* gas-phase ligand exchange MoCp2Cl2 + AlCl3 → MoCpCl3 + AlCpCl2: ωB97X-D3(BJ) length of the newly formed Mo–Cl bond in the first product 2.31 Å, Mo-Cl Mayer BO (bond formed, product 1) 1.04, charge on Mo in the first product from Hirshfeld population analysis 0.55 e, newly formed Al–C bond distance in product 2 2.19 Å, MBO of the newly formed Al–C bond in product 2 2.18, Hirshfeld (stockholder) charge on the second product's Al atom 0.46 e
* reactant complex of the gas-phase protolysis Mo((CH3)3CN)2Cl2 + HCOOH → Mo((CH3)3CN)2(HCOO)Cl + HCl, singlet state: ωB97X-D3(BJ) distance between the Mo and Cl atoms whose bond is broken in the reaction 2.40 Å, Mayer bond index of the Mo-Cl bond that the reaction cleaves 0.80, distance between the H and O atoms whose bond is broken in the reaction 1.00 Å, Mayer bond index of the H-O bond that the reaction cleaves 0.86, d(Mo–O) for the bond formed by the reaction 2.34 Å, MBO(Mo–O) for the bond formed during the reaction 0.27